First-principles data

HSE06 run on 4H-SiC, beryllium replacing silicon paired with vanadium replacing silicon, 4H polytype, charge -2, spin 1/2, on the hexagonal site of Si and the quasi-cubic site of Si, about Cs symmetry, nucleus: Si with 4 C at 1.85 to 1.89 Å, 2.96 Å from the atom with the most spin, mean of 2 alike (remark: the isotropic part lacks core polarization) finished: ²⁹Si isotropic hyperfine coupling constant = -26.8 MHz, A_dip(²⁹Si) (A∥ = A_iso + 2A_dip) = -1.52 MHz